According to r2SCAN+rVV10, a free-standing (101) film of 6 cation layers cut from tetragonal (P42/nmc) Hf0.5Zr0.5O2 (indexed on a 3.6 × 3.6 × 5.2 Å cell, Hf and Zr in alternate planes, bare, doped with 1 La for Hf and 1 interstitial H per 45 Å² cell, dopants in the outermost cation layer) (remark: not checked against measurements) has a mean change on doping in the bond vectors of cation layer 1 (counted from the face near the dopants) of 0.37 Å, a mean change on doping in the bond vectors of cation layer 2 (counted from the face near the dopants) of 0.12 Å, a mean change on doping in the bond vectors of cation layer 3 (counted from the face near the dopants) of 0.05 Å, a mean change on doping in the bond vectors of cation layer 4 (counted from the face near the dopants) of 0.02 Å, a mean change on doping in the bond vectors of cation layer 5 (counted from the face near the dopants) of 0.01 Å and a mean change on doping in the bond vectors of cation layer 6 (counted from the face near the dopants) of 0.01 Å.